Simulation summary

Within HISS, Al on Si's site next to Sn on Si's site in α-quartz SiO2 (P3221) (net spin 1 μB at charge 0 and 0 μB at charge -1) (remark: the pair isn't bound at some charges; such values missed their lab check) is found to have a vertical emission energy for radiative electron capture at charge state 0 of 5.28 eV, an E_abs for electron photoemission to the conduction band from q = -1 (vertical) of 8.15 eV, a classical (Franck-Condon) emission energy for radiative hole capture at charge -1 of 0.82 eV and a vertical optical ionization energy, hole to the valence band, initial charge state 0 of 3.69 eV.
[Ru(C2HO4)(H2O)5]+ in aqueous media (octahedral, singlet, ligand bound by 1 carboxyl O, protonated at carboxyl O; ligand, in any protonation state: oxalate) was studied in ωB97M-V/SMD//B3LYP-D4 with 12 explicit outer waters, where its total IAO charge on the outer water molecules equals 0.37 e.
An Al atom (bonded to 4 O at 1.70 to 1.80 Å; 2.3 Å from the defect's centre; at the interface) at interstitial H (charge +1; 1.5 Å into the amorphous SiO2 from the interface) in a stack of amorphous Al2O3 on an amorphous SiO2 substrate was studied in PBEsol ΔSCF on HSE06 geometries (remark: atoms' shifts narrowly missed their lab check; one small model of the interface; includes a wider rearrangement of the stack; the frozen core made Al's shifts 12% off in test molecules), where its Al 2p initial-state shift referenced to the same atom without the defect equals 0.29 eV and its final-state contribution to the Al 2p core-level shift relative to the same atom without the defect equals 0.05 eV.
Silver replacing zinc in zinc-blende ZnS (F-43m, cubic) (ground-state structure at each charge state q) was studied in DD-r2SCAN (remark: not checked against measurements), where its elastic dipole P at charge -1, Fermi level at the valence band maximum, with P_ij = P δ_ij (positive for expansion of the host) equals 3.5 eV.
Within HSE06, interstitial Mo in wurtzite GaN (P63mc) (charge +2, spin 1, about Cs symmetry, nucleus: N with 4 Ga at 1.99 to 2.06 Å and 1 Mo at 2.25 Å, 2.25 Å from the atom with the most spin, mean of 2 alike) is found to have an a_iso(¹⁴N) of 1.65 MHz, a nitrogen-14 anisotropic hyperfine parameter (A∥ − a)/2 of 1.28 MHz, a ¹⁴N quadrupole coupling constant e²qQ/h of -0.61 MHz, an EFG asymmetry parameter η of 0.49, a N↑ − N↓ in the atom's Voronoi cell of 0.058 electrons and a local s-channel spin population (PAW-sphere projection) of 0.002 electrons.
A surface Rh atom (bonded to 9 Rh, and to C of the adsorbate; 0.1 Å above the adsorbate-free surface's top heavy atom; one of 2 alike) beside reacted Cr(CO)6 (split into C4CrO4 (on Rh) and 2 × CO (on Rh)) on bare Rh(111) (coverage 1.01 per nm²) was studied in r2SCAN on r2SCAN+rVV10 geometries (remark: other products may be lower), where its Rh Bader charge (ground state) equals 0.07 e, its Q_Bader of Rh (final state, incl. core-hole charge) equals -0.06 e and its range of initial-state Rh 3d5/2 core-level shifts among like atoms (max − min) equals 0.05 eV.
Within HSE06, Si on Al's site next to Si on Al's site in θ-Al2O3 (C2/m) (charge -1, spin 1/2, on the Al site with 4 O at a mean 1.77 Å and the Al site with 6 O at a mean 1.93 Å, about Cs symmetry, nucleus: O with 4 Al at 1.82 to 2.00 Å, 3.71 Å from the atom with the most spin, mean of 2 alike) (remark: this charge is never the stable one) is found to have an isotropic ¹⁷O HFCC of -32.2 MHz, a ¹⁷O anisotropic HFCC A_aniso (A∥ = A_iso + 2A_aniso) of -3.30 MHz, a C_Q(¹⁷O) of -1.02 MHz, an EFG asymmetry parameter η of 0.09, a N↑ − N↓ in the atom's Voronoi cell of 0.032 electrons and a local s-channel spin population (PAW-sphere projection) of 0.004 electrons.
Within DD-RSH-CAM, W on Pb's site in rock-salt PbSe (Fm-3m) is found to have a nearest-neighbour W–Se distance, charge state +4 of 2.51 angstrom, an off-centre displacement of the W atom at charge +4 of 0.01 angstrom, a nearest-neighbour W–Se distance, charge state +3 of 2.58 angstrom, an off-centre displacement of the W atom at charge +3 of 0.01 angstrom, a nearest-neighbour W–Se distance, charge state +2 of 2.61 angstrom and an off-centre displacement of the W atom at charge +2 of 0.04 angstrom.
Within DD-r2SCAN, Hf on Y's site next to a vacancy of O in cubic Y2O3 (Ia-3) (in its lowest form at each charge) (remark: a doubtful electronic state; not checked against measurements) is found to have a relaxation volume for q = -1, E_F at the VBM of -0.2 Å³, a charge-state -1 relaxation volume, Fermi level pinned to the conduction band edge of -4.9 Å³, a minimum dE_f/dε over defect orientations for biaxial tensile strain in the (001) plane, q = -1, E_F at the VBM of -2 meV/%, a maximum dE_f/dε over defect orientations for biaxial tensile strain in the (001) plane, q = -1, E_F at the VBM of 10 meV/%, a lowest slope of formation energy vs. tensile strain among defect orientations, uniaxial stress along [110], charge -1, Fermi level at the valence band maximum of -31 meV/% and a max. dE_f/dε over orientations (uniaxial stress ∥ [110], tensile ε > 0, q = -1, E_F = E_VBM) of 39 meV/%.
amorphous MgSiO3 with one added Rh atom (q = +2, ensemble mean over amorphous models, lowest-energy site in each) was studied in r²SCAN (remark: a learned potential made the glass), where its Rh Bader charge equals 1.06 e and its net magnetic moment (spin) equals 2 μB.
amorphous La2O3 with one added Mg atom (E_F halfway between the valence and conduction band edges) was studied in r2SCAN+rVV10 on r2SCAN geometries (remark: not checked against measurements; a learned potential made the glass), where its equilibrium charge state equals 2 e.
Antimony replacing nitrogen in aluminum nitride (AlN) (charge +2, spin 1, about Cs symmetry, nucleus: Al with 4 N at 1.87 to 2.04 Å, 1 Sb at 2.56 Å and 3 Al at 2.57 to 2.58 Å, 2.56 Å from the atom with the most spin) was studied in DD-PBE0 on HSE06 geometries, where its ²⁷Al C_Q equals 11.1 MHz and its N↑ − N↓ in the atom's Voronoi cell equals 0.062 electrons.